Calculations on Cd5ZnS4Te2 [P3m1, #156] with PET-MAD-S 1.6+D3(BJ) (machine-learned potential) yield a bulk modulus of 54 GPa.